Relaxed structures from a DFT study of As substituting for Si at the coincidence interface of C54 TiSi2(001) with N-terminated wurtzite AlN(000-1)

They can include metastable forms and reference structures, such as a clean host or a free molecule. Learned potentials proposed many of the starting structures, and made any amorphous part.

A periodic cell (Al36AsN36Si53Ti27), relaxed in r2SCAN with the first 30 atoms held:
153
Lattice="9.5153 0 0 4.7153 8.2648 0 1.3035 1.5472 25.1302" pbc="T T T"
N 5.257 5.02 20.749
N 11.582 5.033 20.733
N 3.676 2.253 20.753
N 8.428 5.037 20.828
N 9.986 7.765 20.846
N 6.824 7.767 20.883
N 6.841 2.275 20.965
N 10.032 2.282 20.958
N 13.161 7.754 20.977
Al 5.184 3.232 21.401
Al 11.701 3.245 21.384
Al 13.188 5.826 21.388
Al 6.824 5.908 21.403
Al 10.04 5.924 21.361
Al 8.422 8.72 21.412
Al 8.44 3.239 21.493
Al 11.546 8.679 21.51
Al 14.779 8.69 21.547
Si 3.765 4.089 23.588
Si 6.241 5.48 23.874
Si 10.752 5.456 23.879
Si 8.463 9.466 23.87
Ti 6.246 2.646 23.952
Ti 10.914 2.659 24.007
Si 8.569 3.918 23.984
Ti 8.534 6.824 24.014
Ti 13.298 6.858 23.999
Si 6.066 8.249 24.015
Si 11.073 8.272 23.987
Si 13.356 9.537 24.123
Ti 10.832 3.182 0.841
Si 3.636 1.793 0.89
Ti 6.067 3.189 0.949
Si 3.725 4.579 0.942
Ti 8.417 7.316 0.937
Si 6.093 0.442 0.995
Si 1.389 0.451 0.952
Si 8.437 1.786 0.998
Si 8.485 4.582 0.959
Si 6.006 5.933 0.978
Si 10.782 5.922 0.989
Ti 13.191 7.312 1.089
Si 3.735 0.468 3.072
Si 8.484 0.462 3.145
Si 1.275 1.809 3.066
Si 6.031 1.8 3.1
Ti 3.691 3.173 3.077
Ti 8.438 3.196 3.107
Si 10.86 4.541 3.067
Si 6.085 4.579 3.101
Si 3.643 5.883 3.136
Si 8.39 5.939 3.093
Ti 6.034 7.327 3.107
Ti 10.806 7.309 3.117
Ti 2.502 1.124 5.221
Ti 7.256 1.131 5.232
Si 4.909 2.536 5.232
Si 9.669 2.497 5.229
Si 2.448 3.833 5.219
Si 7.216 3.892 5.214
Ti 4.864 5.246 5.249
Ti 9.622 5.238 5.201
Si 12.024 6.626 5.23
Si 7.267 6.65 5.233
Si 9.562 8 5.213
Si 4.816 7.987 5.251
Si 7.188 2.543 7.315
Si 9.616 3.881 7.347
Si 9.607 6.632 7.318
Si 11.948 7.974 7.325
Ti 4.821 1.132 7.353
Ti 9.637 1.104 7.406
Si 2.549 2.538 7.384
Si 4.783 3.83 7.397
Ti 12.046 5.224 7.36
Ti 7.215 5.266 7.386
Si 4.869 6.649 7.395
Si 7.181 7.988 7.369
Si 10.827 5.904 9.344
Si 10.699 8.643 9.358
As 8.328 1.774 9.472
Ti 10.713 3.08 9.534
Ti 6.141 3.327 9.529
Si 8.542 4.675 9.472
Ti 8.395 7.294 9.536
Ti 13.16 7.355 9.549
Si 6.004 6.043 9.566
Si 6.096 8.572 9.601
Si 3.577 1.793 9.668
Si 3.749 4.526 9.749
Ti 11.77 8.84 11.547
Si 9.634 0.791 11.618
Ti 8.44 3.181 11.564
Si 7.283 5.559 11.564
Ti 9.842 5.843 11.55
Si 12.537 5.966 11.69
Si 9.087 8.694 11.679
Si 5.529 2.597 11.777
Si 11.382 3.773 11.769
N 3.649 5.94 13.436
N 6.798 5.922 13.358
N 5.299 8.701 13.39
N 8.448 8.708 13.43
N 5.256 3.148 13.485
N 2.115 3.223 13.488
N 8.46 3.176 13.619
N 11.66 8.656 13.643
N 9.966 5.968 13.672
Al 6.859 7.759 13.922
Al 3.669 2.258 14.034
Al 10.036 2.261 14.042
Al 5.235 5.01 13.953
Al 8.414 5.006 14.037
Al 13.231 7.772 14.044
Al 6.911 2.216 14.071
Al 11.555 5.072 14.089
Al 10.059 7.779 14.075
N 10.049 2.244 15.939
N 3.678 2.26 15.923
N 5.254 5.012 15.873
N 6.838 7.769 15.856
N 13.224 7.766 15.944
N 6.861 2.26 15.968
N 8.396 5.014 15.956
N 11.612 5.021 15.972
N 10.006 7.801 15.977
Al 2.095 3.178 16.496
Al 5.281 3.177 16.473
Al 8.443 3.178 16.494
Al 3.689 5.944 16.489
Al 6.833 5.945 16.468
Al 9.988 5.951 16.456
Al 5.27 8.685 16.517
Al 8.409 8.682 16.483
Al 11.611 8.692 16.5
N 5.281 3.179 18.369
N 8.448 3.173 18.422
N 11.602 3.176 18.381
N 10.001 5.947 18.359
N 6.837 5.955 18.364
N 13.195 5.956 18.376
N 8.4 8.683 18.377
N 11.607 8.695 18.431
N 14.762 8.697 18.433
Al 3.685 2.258 18.894
Al 5.262 5.021 18.894
Al 8.427 5.027 18.921
Al 11.592 5.029 18.866
Al 9.999 7.772 18.932
Al 6.859 2.266 18.991
Al 10.034 2.267 19.006
Al 6.83 7.772 18.98
Al 13.181 7.769 19.014

A periodic cell (Al36AsN36Si53Ti27), relaxed in r2SCAN with the first 30 atoms held:
153
Lattice="9.5153 0 0 4.7153 8.2648 0 1.3035 1.5472 25.1302" pbc="T T T"
N 5.257 5.02 20.749
N 11.582 5.033 20.733
N 3.676 2.253 20.753
N 8.428 5.037 20.828
N 9.986 7.765 20.846
N 6.824 7.767 20.883
N 6.841 2.275 20.965
N 10.032 2.282 20.958
N 13.161 7.754 20.977
Al 5.184 3.232 21.401
Al 11.701 3.245 21.384
Al 13.188 5.826 21.388
Al 6.824 5.908 21.403
Al 10.04 5.924 21.361
Al 8.422 8.72 21.412
Al 8.44 3.239 21.493
Al 11.546 8.679 21.51
Al 14.779 8.69 21.547
Si 3.765 4.089 23.588
Si 6.241 5.48 23.874
Si 10.752 5.456 23.879
Si 8.463 9.466 23.87
Ti 6.246 2.646 23.952
Ti 10.914 2.659 24.007
Si 8.569 3.918 23.984
Ti 8.534 6.824 24.014
Ti 13.298 6.858 23.999
Si 6.066 8.249 24.015
Si 11.073 8.272 23.987
Si 13.356 9.537 24.123
Ti 10.84 3.2 0.838
Si 1.395 0.468 0.947
Si 3.644 1.811 0.886
Ti 6.077 3.208 0.945
Si 3.734 4.596 0.94
Ti 8.425 7.333 0.932
Si 6.099 0.459 0.99
Si 8.446 1.804 0.995
Si 8.493 4.599 0.956
Si 6.014 5.949 0.976
Si 10.79 5.939 0.987
Ti 13.199 7.329 1.086
Si 3.747 0.488 3.064
Si 8.494 0.484 3.137
Si 1.281 1.833 3.056
Si 6.04 1.821 3.093
Ti 3.698 3.194 3.072
Ti 8.444 3.218 3.101
Si 6.096 4.6 3.098
Si 10.867 4.563 3.064
Si 3.651 5.905 3.133
Si 8.403 5.957 3.086
Ti 6.045 7.348 3.099
Ti 10.816 7.331 3.111
Ti 2.52 1.164 5.201
Ti 7.271 1.17 5.22
Si 9.685 2.538 5.213
Si 4.926 2.569 5.22
Si 2.466 3.873 5.217
Si 7.232 3.916 5.22
Ti 4.881 5.281 5.242
Ti 9.637 5.278 5.199
Si 7.281 6.676 5.218
Si 12.039 6.666 5.223
Si 4.84 8.024 5.237
Si 9.581 8.035 5.209
Ti 4.825 1.177 7.346
Si 7.228 2.564 7.335
Si 9.629 3.911 7.344
Si 9.624 6.673 7.319
Si 7.229 8.02 7.327
Si 11.991 8.037 7.316
Ti 9.659 1.147 7.368
Si 2.565 2.578 7.373
Si 4.804 3.862 7.381
Ti 7.232 5.305 7.381
Ti 12.057 5.276 7.355
Si 4.893 6.689 7.373
Si 10.773 8.77 9.319
Si 8.295 1.836 9.407
Si 10.829 5.95 9.356
Si 6.128 8.617 9.447
Ti 10.728 3.109 9.515
Ti 6.14 3.357 9.54
Si 8.537 4.645 9.462
Ti 8.433 7.331 9.543
Ti 13.185 7.386 9.519
Si 6.021 6.09 9.561
Si 3.784 4.622 9.666
Si 3.581 1.869 9.765
As 9.565 0.845 11.493
Ti 11.729 8.777 11.538
Ti 8.429 3.2 11.555
Si 7.263 5.555 11.562
Ti 9.828 5.776 11.56
Si 12.526 5.929 11.682
Si 9.068 8.673 11.696
Si 5.528 2.562 11.773
Si 11.435 3.742 11.766
N 3.645 5.921 13.433
N 6.794 5.903 13.361
N 8.444 8.681 13.439
N 5.252 3.121 13.483
N 2.11 3.195 13.489
N 5.282 8.677 13.531
N 8.454 3.151 13.613
N 11.653 8.629 13.644
N 9.959 5.936 13.663
Al 6.845 7.74 13.946
Al 3.665 2.234 14.04
Al 5.229 4.989 13.952
Al 8.402 4.981 14.046
Al 6.906 2.19 14.075
Al 10.029 2.233 14.067
Al 11.553 5.048 14.09
Al 13.227 7.75 14.069
Al 10.055 7.751 14.081
N 3.674 2.243 15.929
N 5.25 4.997 15.874
N 6.843 7.747 15.88
N 6.857 2.243 15.972
N 10.042 2.241 15.962
N 8.392 4.996 15.961
N 11.608 5.004 15.973
N 13.207 7.745 15.968
N 10.002 7.78 15.98
Al 2.092 3.164 16.505
Al 5.278 3.162 16.475
Al 8.438 3.163 16.506
Al 3.683 5.927 16.496
Al 6.83 5.928 16.476
Al 9.984 5.933 16.462
Al 5.265 8.67 16.511
Al 8.408 8.665 16.492
Al 11.604 8.675 16.51
N 5.28 3.17 18.371
N 8.443 3.165 18.43
N 11.601 3.168 18.387
N 6.835 5.944 18.371
N 9.999 5.938 18.363
N 13.193 5.944 18.382
N 8.401 8.675 18.383
N 11.602 8.687 18.438
N 14.759 8.688 18.433
Al 3.684 2.25 18.895
Al 5.261 5.012 18.896
Al 8.425 5.019 18.924
Al 11.591 5.021 18.869
Al 9.997 7.764 18.936
Al 6.856 2.258 18.995
Al 10.032 2.258 19.005
Al 6.827 7.765 18.978
Al 13.18 7.761 19.011

A slab (Al36AsN36Si53Ti27, net moment 5.7 μB), relaxed in r2SCAN with the first 30 atoms held:
153
Lattice="9.5153 0 0 4.7153 8.2648 0 0 0 36.82" pbc="T T F"
N 11.582 5.033 13.535
N 3.676 2.253 13.556
N 5.257 5.02 13.551
N 8.428 5.037 13.63
N 9.986 7.765 13.648
N 6.824 7.767 13.685
N 6.841 2.275 13.767
N 10.032 2.282 13.76
N 13.161 7.754 13.779
Al 3.707 0.455 14.214
Al 2.186 3.245 14.186
Al 5.184 3.232 14.203
Al 3.673 5.826 14.19
Al 6.824 5.908 14.205
Al 10.04 5.924 14.163
Al 0.548 0.425 14.349
Al 6.831 0.414 14.312
Al 8.44 3.239 14.296
Si 3.765 4.089 16.39
Si 3.748 1.201 16.672
Si 6.241 5.48 16.676
Si 10.752 5.456 16.682
Si 6.358 0.007 16.789
Ti 6.246 2.646 16.754
Ti 10.914 2.659 16.809
Si 8.569 3.918 16.786
Ti 8.534 6.824 16.816
Ti 13.298 6.858 16.801
Si 6.066 8.249 16.817
Si 8.641 1.272 16.925
N 3.696 0.432 6.53
N 8.441 3.187 6.5
N 3.669 5.942 6.547
N 0.526 0.437 6.556
N 6.869 0.432 6.555
N 2.096 3.186 6.564
N 5.265 3.187 6.576
N 6.841 5.942 6.559
N 10.014 5.939 6.578
Al 3.642 2.226 6.866
Al 6.912 2.297 6.881
Al 10.009 2.322 6.859
Al 8.396 4.972 6.864
Al 11.654 5.004 6.869
Al 5.234 5.07 6.871
Al 13.173 7.72 6.882
Al 6.877 7.774 6.862
Al 9.948 7.809 6.882
N 6.842 2.248 8.829
N 10.021 2.239 8.833
N 3.698 2.28 8.842
N 5.267 4.997 8.842
N 8.435 5.028 8.835
N 11.573 5.025 8.845
N 6.791 7.783 8.83
N 10.029 7.77 8.831
N 13.168 7.815 8.829
Al 3.69 0.428 9.231
Al 3.666 5.951 9.218
Al 0.517 0.438 9.348
Al 6.874 0.435 9.345
Al 2.085 3.178 9.251
Al 5.275 3.177 9.316
Al 8.442 3.177 9.265
Al 6.841 5.947 9.272
Al 10.006 5.944 9.311
N 3.693 0.416 11.196
N 2.083 3.177 11.205
N 5.285 3.175 11.234
N 3.671 5.964 11.188
N 6.847 5.952 11.212
N 10.001 5.952 11.223
N 0.515 0.435 11.293
N 6.877 0.437 11.29
N 8.438 3.177 11.253
Al 11.599 5.026 11.628
Al 3.679 2.255 11.653
Al 5.259 5.029 11.65
Al 8.423 5.027 11.694
Al 6.833 7.773 11.733
Al 9.986 7.777 11.714
Al 6.856 2.273 11.765
Al 10.032 2.275 11.756
Al 13.174 7.762 11.775
Si 4.942 3.349 18.821
Ti 12.134 4.734 18.782
Ti 5.009 0.601 18.87
Si 2.698 1.998 18.873
Si 7.398 1.992 18.928
Si 9.737 3.334 18.928
Ti 7.375 4.736 18.892
Si 5.034 6.124 18.876
Si 9.793 6.129 18.885
Si 7.313 7.479 18.908
Si 12.083 7.475 18.919
Ti 9.78 0.597 19.03
Ti 2.626 0.614 21.03
Si 5.051 2.014 21.001
Si 2.585 3.356 20.992
Ti 5.007 4.718 21.023
Ti 9.748 4.747 21.035
Si 7.399 6.13 21.045
Si 12.173 6.094 21.003
Si 9.71 7.482 21.016
Ti 7.408 0.591 21.054
Si 9.79 2.02 21.091
Si 7.345 3.341 21.055
Si 4.955 7.433 21.085
Ti 3.825 2.682 23.133
Si 10.985 4.045 23.145
Ti 10.937 6.789 23.131
Si 8.575 8.185 23.127
Si 1.42 1.28 23.18
Si 6.166 1.286 23.152
Ti 8.567 2.681 23.206
Si 6.231 4.086 23.205
Si 3.778 5.41 23.158
Si 8.523 5.403 23.164
Ti 6.185 6.792 23.196
Si 13.346 8.189 23.185
Si 3.804 1.252 25.22
Si 10.934 5.393 25.242
Si 10.973 8.171 25.233
Si 8.581 1.268 25.325
Ti 6.189 2.651 25.328
Ti 10.957 2.681 25.322
Si 3.872 4.087 25.287
Ti 8.544 6.809 25.271
Ti 13.354 6.793 25.322
Si 6.205 8.203 25.33
Si 8.528 4.103 25.36
Si 6.14 5.402 25.409
Ti 5.037 0.635 27.338
Si 9.794 6.099 27.33
Si 2.785 1.911 27.379
Ti 12.087 4.639 27.433
Si 12.14 7.407 27.4
Ti 9.838 0.681 27.491
Si 7.412 1.902 27.459
Si 9.656 3.379 27.466
Si 4.968 3.46 27.48
Si 7.355 7.558 27.478
Ti 7.404 4.745 27.712
Si 4.934 6.16 27.667
Si 1.609 2.711 29.249
Si 8.919 7.232 29.268
Si 6.212 2.775 29.421
Ti 6.567 0.195 29.489
Ti 10.037 4.964 29.542
Si 12.386 6.081 29.529
Ti 8.706 2.247 29.634
Si 13.784 7.922 29.716
As 7.585 4.487 30.415

A slab (Al36N36Si54Ti27, net moment 6.2 μB), relaxed in r2SCAN with the first 30 atoms held:
153
Lattice="9.5153 0 0 4.7153 8.2648 0 0 0 36.82" pbc="T T F"
N 11.582 5.033 13.535
N 3.676 2.253 13.556
N 5.257 5.02 13.551
N 8.428 5.037 13.63
N 9.986 7.765 13.648
N 6.824 7.767 13.685
N 6.841 2.275 13.767
N 10.032 2.282 13.76
N 13.161 7.754 13.779
Al 3.707 0.455 14.214
Al 2.186 3.245 14.186
Al 5.184 3.232 14.203
Al 3.673 5.826 14.19
Al 6.824 5.908 14.205
Al 10.04 5.924 14.163
Al 0.548 0.425 14.349
Al 6.831 0.414 14.312
Al 8.44 3.239 14.296
Si 3.765 4.089 16.39
Si 3.748 1.201 16.672
Si 6.241 5.48 16.676
Si 10.752 5.456 16.682
Si 6.358 0.007 16.789
Ti 6.246 2.646 16.754
Ti 10.914 2.659 16.809
Si 8.569 3.918 16.786
Ti 8.534 6.824 16.816
Ti 13.298 6.858 16.801
Si 6.066 8.249 16.817
Si 8.641 1.272 16.925
N 3.696 0.432 6.529
N 8.441 3.187 6.5
N 3.669 5.942 6.545
N 0.526 0.437 6.555
N 6.869 0.432 6.554
N 2.096 3.186 6.564
N 5.265 3.187 6.576
N 6.841 5.941 6.559
N 10.013 5.938 6.577
Al 3.643 2.224 6.866
Al 6.912 2.297 6.88
Al 10.007 2.321 6.859
Al 8.394 4.972 6.863
Al 11.655 5.006 6.869
Al 5.234 5.071 6.87
Al 13.173 7.72 6.882
Al 6.878 7.773 6.861
Al 9.947 7.809 6.881
N 6.842 2.248 8.828
N 10.022 2.239 8.832
N 3.697 2.281 8.841
N 5.267 4.997 8.842
N 8.436 5.028 8.835
N 11.573 5.024 8.845
N 6.791 7.783 8.83
N 10.029 7.77 8.83
N 13.169 7.815 8.829
Al 3.69 0.428 9.23
Al 3.666 5.951 9.218
Al 0.517 0.438 9.348
Al 6.874 0.435 9.344
Al 2.085 3.178 9.254
Al 5.274 3.177 9.316
Al 8.442 3.177 9.264
Al 6.841 5.947 9.27
Al 10.006 5.943 9.311
N 3.693 0.417 11.195
N 2.082 3.177 11.206
N 5.285 3.175 11.234
N 3.671 5.964 11.188
N 6.847 5.952 11.211
N 10.001 5.952 11.223
N 0.515 0.435 11.293
N 6.877 0.437 11.289
N 8.438 3.177 11.253
Al 5.259 5.029 11.65
Al 11.599 5.026 11.629
Al 3.679 2.254 11.653
Al 8.423 5.027 11.694
Al 6.833 7.773 11.733
Al 9.986 7.777 11.714
Al 6.856 2.273 11.764
Al 10.032 2.274 11.757
Al 13.174 7.762 11.775
Si 4.942 3.349 18.821
Ti 12.134 4.734 18.781
Ti 5.009 0.601 18.871
Si 2.698 1.999 18.873
Si 7.398 1.991 18.928
Si 9.737 3.335 18.929
Ti 7.375 4.736 18.892
Si 5.035 6.123 18.876
Si 9.793 6.128 18.887
Si 7.311 7.478 18.909
Si 12.084 7.475 18.92
Ti 9.78 0.596 19.029
Ti 2.627 0.613 21.031
Si 5.049 2.014 21.002
Si 2.585 3.356 20.991
Ti 5.006 4.719 21.023
Ti 9.748 4.747 21.039
Si 7.401 6.13 21.042
Si 12.173 6.092 21.005
Si 9.71 7.482 21.018
Ti 7.408 0.592 21.055
Si 9.79 2.019 21.087
Si 7.345 3.343 21.054
Si 4.954 7.434 21.084
Ti 3.824 2.682 23.134
Si 10.985 4.041 23.147
Ti 10.94 6.79 23.134
Si 8.576 8.181 23.129
Si 1.419 1.28 23.177
Si 6.164 1.289 23.153
Ti 8.566 2.678 23.199
Si 6.23 4.088 23.203
Si 3.777 5.411 23.16
Si 8.523 5.406 23.168
Ti 6.184 6.792 23.19
Si 13.347 8.192 23.186
Si 3.815 1.251 25.218
Si 10.935 5.384 25.248
Si 10.975 8.182 25.234
Si 8.563 1.277 25.332
Ti 6.19 2.661 25.327
Ti 10.962 2.672 25.326
Si 3.871 4.086 25.292
Si 8.545 4.096 25.346
Ti 8.547 6.811 25.286
Ti 13.336 6.798 25.324
Si 6.19 8.204 25.312
Si 6.134 5.411 25.403
Ti 5.029 0.591 27.34
Si 9.818 6.102 27.344
Si 2.808 1.891 27.384
Ti 12.119 4.651 27.447
Si 12.12 7.418 27.419
Ti 9.837 0.696 27.479
Si 7.378 1.94 27.474
Si 4.972 3.425 27.494
Si 9.675 3.392 27.456
Si 7.295 7.534 27.457
Ti 7.402 4.753 27.65
Si 4.928 6.195 27.647
Si 1.621 2.653 29.239
Si 8.575 6.847 29.352
Ti 6.529 0.241 29.482
Si 6.247 2.957 29.475
Ti 10.168 4.919 29.538
Ti 8.693 2.341 29.633
Si 12.44 6.122 29.566
Si 13.76 8.012 29.716
Si 7.706 4.695 30.326

A slab (Al36AsN36Si53Ti27, net moment 5 μB), relaxed in r2SCAN with the first 30 atoms held:
153
Lattice="9.5153 0 0 4.7153 8.2648 0 0 0 36.82" pbc="T T F"
N 11.582 5.033 13.535
N 3.676 2.253 13.556
N 5.257 5.02 13.551
N 8.428 5.037 13.63
N 9.986 7.765 13.648
N 6.824 7.767 13.685
N 6.841 2.275 13.767
N 10.032 2.282 13.76
N 13.161 7.754 13.779
Al 3.707 0.455 14.214
Al 2.186 3.245 14.186
Al 5.184 3.232 14.203
Al 3.673 5.826 14.19
Al 6.824 5.908 14.205
Al 10.04 5.924 14.163
Al 0.548 0.425 14.349
Al 6.831 0.414 14.312
Al 8.44 3.239 14.296
Si 3.765 4.089 16.39
Si 3.748 1.201 16.672
Si 6.241 5.48 16.676
Si 10.752 5.456 16.682
Si 6.358 0.007 16.789
Ti 6.246 2.646 16.754
Ti 10.914 2.659 16.809
Si 8.569 3.918 16.786
Ti 8.534 6.824 16.816
Ti 13.298 6.858 16.801
Si 6.066 8.249 16.817
Si 8.641 1.272 16.925
N 3.696 0.432 6.529
N 8.441 3.187 6.501
N 3.669 5.942 6.546
N 0.526 0.437 6.556
N 6.869 0.432 6.555
N 2.096 3.186 6.564
N 5.265 3.187 6.576
N 6.841 5.942 6.559
N 10.013 5.938 6.577
Al 3.643 2.225 6.866
Al 6.912 2.297 6.881
Al 10.007 2.321 6.86
Al 8.394 4.972 6.864
Al 11.654 5.006 6.869
Al 5.235 5.071 6.87
Al 13.174 7.72 6.882
Al 6.877 7.772 6.861
Al 9.947 7.809 6.882
N 6.842 2.248 8.829
N 10.022 2.24 8.833
N 3.697 2.281 8.842
N 5.267 4.997 8.842
N 8.436 5.027 8.835
N 11.573 5.024 8.845
N 6.791 7.783 8.83
N 10.029 7.77 8.83
N 13.168 7.815 8.829
Al 3.69 0.428 9.231
Al 3.666 5.951 9.218
Al 0.517 0.438 9.348
Al 6.874 0.435 9.345
Al 2.084 3.178 9.254
Al 5.274 3.177 9.316
Al 8.442 3.177 9.264
Al 6.841 5.947 9.269
Al 10.006 5.943 9.311
N 3.693 0.417 11.196
N 2.082 3.177 11.206
N 5.285 3.175 11.234
N 3.671 5.964 11.188
N 6.847 5.952 11.211
N 10.001 5.953 11.223
N 0.515 0.435 11.293
N 6.877 0.437 11.29
N 8.438 3.177 11.253
Al 5.259 5.029 11.65
Al 11.599 5.026 11.629
Al 3.679 2.254 11.653
Al 8.423 5.027 11.694
Al 6.833 7.773 11.733
Al 9.986 7.777 11.714
Al 6.856 2.273 11.764
Al 10.032 2.274 11.756
Al 13.174 7.762 11.775
Si 4.941 3.348 18.818
Ti 12.135 4.734 18.781
Ti 5.008 0.6 18.872
Si 2.697 1.998 18.874
Si 7.398 1.991 18.927
Si 9.737 3.336 18.93
Ti 7.374 4.736 18.892
Si 5.034 6.125 18.874
Si 9.793 6.127 18.887
Si 7.311 7.479 18.909
Si 12.085 7.475 18.919
Ti 9.78 0.598 19.03
Ti 2.629 0.613 21.034
Si 5.049 2.014 20.999
Si 2.585 3.358 20.989
Ti 5.008 4.718 21.017
Ti 9.747 4.749 21.041
Si 7.403 6.13 21.044
Si 12.172 6.094 21.002
Si 9.708 7.48 21.021
Ti 7.407 0.591 21.052
Si 9.79 2.02 21.089
Si 7.348 3.341 21.054
Si 4.957 7.433 21.082
Si 6.165 1.294 23.145
Ti 3.819 2.676 23.13
Si 10.983 4.041 23.142
Si 3.782 5.407 23.149
Ti 10.943 6.794 23.134
Si 8.578 8.184 23.138
Si 1.418 1.277 23.18
Ti 8.568 2.677 23.206
Si 6.229 4.079 23.189
Si 8.521 5.407 23.175
Ti 6.185 6.794 23.194
Si 13.346 8.194 23.18
Si 3.8 1.256 25.233
Si 10.94 5.382 25.242
Si 10.954 8.198 25.231
Si 8.585 1.273 25.343
Ti 6.194 2.659 25.318
Ti 10.963 2.676 25.315
Si 3.862 4.077 25.277
Si 8.56 4.095 25.349
Ti 8.535 6.815 25.297
Ti 13.333 6.798 25.299
Si 6.175 8.215 25.329
Si 6.148 5.403 25.388
Si 9.833 6.12 27.332
Ti 5.015 0.635 27.354
Si 2.754 1.884 27.384
Ti 12.148 4.671 27.445
Si 12.062 7.437 27.352
Si 7.406 1.928 27.475
Si 9.707 3.396 27.462
Si 4.99 3.452 27.457
Si 4.957 6.105 27.527
Si 7.261 7.532 27.481
Ti 9.78 0.664 27.572
Ti 7.411 4.744 27.642
Si 1.669 2.708 29.273
Si 8.556 6.831 29.349
Si 6.267 2.937 29.429
Ti 6.747 0.317 29.457
Ti 10.248 4.99 29.535
Si 12.574 6.287 29.465
Ti 8.724 2.426 29.655
As 13.934 8.162 30.152
Si 7.755 4.744 30.309

A slab (Al36AsN36Si53Ti27, net moment 5.6 μB), relaxed in r2SCAN with the first 30 atoms held:
153
Lattice="9.5153 0 0 4.7153 8.2648 0 0 0 36.82" pbc="T T F"
N 11.582 5.033 13.535
N 3.676 2.253 13.556
N 5.257 5.02 13.551
N 8.428 5.037 13.63
N 9.986 7.765 13.648
N 6.824 7.767 13.685
N 6.841 2.275 13.767
N 10.032 2.282 13.76
N 13.161 7.754 13.779
Al 3.707 0.455 14.214
Al 2.186 3.245 14.186
Al 5.184 3.232 14.203
Al 3.673 5.826 14.19
Al 6.824 5.908 14.205
Al 10.04 5.924 14.163
Al 0.548 0.425 14.349
Al 6.831 0.414 14.312
Al 8.44 3.239 14.296
Si 3.765 4.089 16.39
Si 3.748 1.201 16.672
Si 6.241 5.48 16.676
Si 10.752 5.456 16.682
Si 6.358 0.007 16.789
Ti 6.246 2.646 16.754
Ti 10.914 2.659 16.809
Si 8.569 3.918 16.786
Ti 8.534 6.824 16.816
Ti 13.298 6.858 16.801
Si 6.066 8.249 16.817
Si 8.641 1.272 16.925
N 3.696 0.432 6.529
N 8.441 3.187 6.5
N 3.669 5.942 6.546
N 0.526 0.437 6.555
N 6.869 0.432 6.554
N 2.096 3.186 6.564
N 5.265 3.187 6.575
N 6.841 5.941 6.559
N 10.013 5.938 6.577
Al 3.642 2.225 6.865
Al 6.913 2.297 6.88
Al 10.008 2.322 6.859
Al 8.396 4.971 6.864
Al 11.655 5.005 6.869
Al 5.233 5.07 6.871
Al 13.173 7.72 6.882
Al 6.878 7.774 6.862
Al 9.947 7.809 6.881
N 6.842 2.248 8.828
N 10.021 2.239 8.833
N 3.698 2.281 8.841
N 5.267 4.997 8.842
N 8.436 5.028 8.835
N 11.573 5.025 8.845
N 6.79 7.783 8.83
N 10.029 7.77 8.83
N 13.169 7.815 8.829
Al 3.69 0.428 9.23
Al 3.666 5.951 9.217
Al 0.517 0.438 9.349
Al 6.874 0.435 9.345
Al 2.085 3.178 9.251
Al 5.275 3.177 9.317
Al 8.442 3.177 9.264
Al 6.841 5.947 9.272
Al 10.006 5.944 9.312
N 3.693 0.417 11.195
N 2.082 3.177 11.205
N 5.286 3.175 11.235
N 3.671 5.963 11.187
N 6.847 5.952 11.212
N 10.001 5.952 11.223
N 0.515 0.435 11.294
N 6.877 0.437 11.289
N 8.438 3.177 11.252
Al 11.599 5.026 11.629
Al 3.678 2.254 11.653
Al 5.258 5.029 11.65
Al 8.423 5.027 11.694
Al 6.833 7.773 11.733
Al 9.986 7.777 11.714
Al 6.856 2.273 11.765
Al 10.032 2.275 11.756
Al 13.173 7.762 11.775
Si 4.941 3.347 18.822
Ti 12.134 4.734 18.782
Ti 5.009 0.601 18.871
Si 2.699 1.999 18.875
Si 7.398 1.991 18.929
Si 9.738 3.335 18.929
Ti 7.374 4.735 18.892
Si 5.034 6.122 18.876
Si 9.793 6.127 18.886
Si 7.313 7.479 18.909
Si 12.084 7.474 18.92
Ti 9.78 0.598 19.029
Ti 2.625 0.614 21.033
Si 5.05 2.014 21.003
Si 2.583 3.355 20.993
Ti 5.008 4.718 21.022
Ti 9.749 4.747 21.038
Si 7.401 6.129 21.043
Si 12.173 6.093 21.005
Si 9.707 7.481 21.018
Ti 7.407 0.591 21.055
Si 9.791 2.021 21.09
Si 7.347 3.341 21.055
Si 4.953 7.434 21.082
Ti 3.823 2.681 23.137
Ti 10.935 6.791 23.133
Si 8.576 8.188 23.132
Si 1.418 1.277 23.185
Si 6.164 1.285 23.154
Ti 8.57 2.676 23.205
Si 10.984 4.05 23.155
Si 6.228 4.08 23.203
Si 3.777 5.408 23.157
Si 8.525 5.405 23.168
Ti 6.183 6.792 23.189
Si 13.345 8.186 23.184
Si 3.8 1.255 25.229
Si 10.933 5.401 25.247
Si 10.98 8.178 25.238
Si 8.594 1.264 25.331
Ti 6.196 2.649 25.33
Ti 10.959 2.678 25.328
Si 3.865 4.087 25.291
Si 8.539 4.093 25.349
Ti 8.539 6.81 25.282
Ti 13.352 6.791 25.323
Si 6.201 8.199 25.326
Si 6.132 5.398 25.392
Si 9.733 6.109 27.333
Ti 5.049 0.652 27.355
Si 2.785 1.921 27.391
Ti 12.083 4.657 27.435
Si 12.125 7.405 27.388
Ti 9.857 0.675 27.508
Si 7.424 1.904 27.457
Si 4.958 3.44 27.466
Si 9.658 3.375 27.47
Si 7.38 7.567 27.475
Ti 7.369 4.705 27.652
Si 4.949 6.147 27.677
Si 1.63 2.766 29.266
Si 6.225 2.817 29.435
As 9.018 7.404 29.403
Ti 6.692 0.253 29.498
Si 12.431 6.108 29.511
Ti 8.729 2.25 29.643
Ti 10.034 5.027 29.553
Si 13.871 7.934 29.765
Si 7.601 4.481 30.274
